Computed values

formula & case & functional & remark & ¹¹⁵In C_Q [MHz] & η (EFG) \\
\hline
melt-quenched amorphous InGaZnO$_{4}$ (quench rate 270 K/ps) & In atom (bonded to 5 O at 2.06 to 2.22 Å), pristine structure from quench run 8 & r2SCAN meta-GGA & such values missed their lab check, which had only other elements; a learned potential made the glass & -216 & 0.54 \\